Computed values

[HSE06-D3(BJ)//r2SCAN+rVV10 with a CCSD(T) cluster correction] amorphous SiO2 with 4.1 F per nm², etch step (*O)2SiF2 + CH3F(g) → (*O)SiF3 + *OCH3 (CH3F breaking the Si-O back bond), at the Si that starts bonded to F at 1.56, F at 1.58, O at 1.60 and O at 1.61 Å, whose 1.61 Å bond breaks, 1.45 nm² cell (remark: not checked against measurements; one patch of a glass that a learned potential made; one site of one small amorphous model; the surface is metastable, as it has a lower form): reactant adsorption energy (negative if bound) = -0.29 eV, reaction energy from separated reactants to product = -0.30 eV
[r2SCAN+rVV10] Si(100)-(2×1), with one Br on each dimer atom, etch step (*Si)2(*SiBr)SiBr + Br2(g) → (*Si)2SiBr2 + *SiBr2 (Br2 breaking the Si-Si dimer bond), 1.18 nm² cell (remark: not checked against measurements): adsorption energy before reaction (negative if bound) = -0.25 eV
[HSE06-D3(BJ)//r2SCAN+rVV10 with a CCSD(T) cluster correction] β-Si3N4(0001) terminated with 6.0 NH2/nm² and 6.0 NH/nm², etch step (*N)2(*NH)SiF + H(g) → (*N)2SiF• + *NH2 (H• breaking the Si-N back bond (to *NH), from the N side), lateral cell area of 1.50 nm² (remark: not checked against measurements): adsorption energy before reaction (negative if bound) = -0.01 eV
[ωB97M-V//r2SCAN+rVV10] otherwise H-covered Si(001)-2×1, reaction SiCl4(g) → SiCl3* + Cl* (dissociative adsorption; SiCl3 goes to the Ge atom and Cl to the Si atom) at the two atoms of one dimer (bare Si and bare Ge), 2.36 nm² cell (remark: not checked against measurements): adsorption energy before reaction (negative if bound) = -0.52 eV, reaction energy relative to the separated reactants = -2.56 eV
[RPBE//r2SCAN+rVV10] otherwise Cl-covered Ge(001)-2×1, reaction Si3H8(g) → Si2H5* + SiH3* (dissociative adsorption) at the two atoms of one dimer (bare Ge and bare Ge), 2.56 nm² cell (remark: not checked against measurements): adsorption energy before reaction (negative if bound) = 0.25 eV, product energy referenced to the separated reactants, at the energetically preferred site found = -0.80 eV
[rev-vdW-DF2//r2SCAN+rVV10] H-covered GaN(0001), reaction NH2(g) + H* → NH3(g) (abstraction by a radical) at a surface Ga atom, H on three top atoms in four, 1.05 nm² cell (remark: not checked against measurements): adsorption energy before reaction (negative if bound) = -1.74 eV, overall reaction energy, from separated reactants to separated products = -1.44 eV, reaction energy from separated reactants to adsorbed products, before desorption = -3.17 eV, energy cost of desorbing the gaseous product from the surface = 1.73 eV
[ωB97M-V//r2SCAN+rVV10] amorphous HfO2 surface with an F coverage of 6.7 nm⁻², etch step HF(g) → F (on 1 Hf) + H (on 1 O) (HF splitting its H-F bond, starting over Hf and O), lateral cell area of 1.19 nm² (remark: not checked against measurements; one patch of a glass that a learned potential made; the surface is metastable, as it has a lower form): adsorption energy before reaction (negative if bound) = -0.54 eV, reaction energy from the separated reactants to the product = -1.16 eV, net energy change ΔE from infinitely separated reactants to the lowest-energy product structure found for the same dissociation (whether or not bonded as in the equation) = -1.19 eV